DFT results

Calculations on IrSn₂ (space group Fm3̄m) with DFT-r2SCAN yield an elastic constant C44 of 34.05 GPa.
With PBEsol+D3, we obtain for Cd4TeSe3 (space group P-43m) (on the lattice of Hg4TeSe3) (remark: without LO-TO splitting) a highest zone-center phonon of 191 cm-1.
Calculations on a sheet of CdC12 with DFT-PBEsol yield a mean distance to the nearest neighbour of 1.613 Å, a height between the outermost atoms of 7.367 Å, a lattice constant a of 4.256 Å and a mean distance from the Cd site to its 12 nearest neighbours of 3.947 Å.
Calculations on Ta₃GeO₈ (space group I4̄2m) with DFT-PBE (remark: doubtful) yield a density of states within about 0.4 eV of the Fermi level of 0.334 states/eV per atom.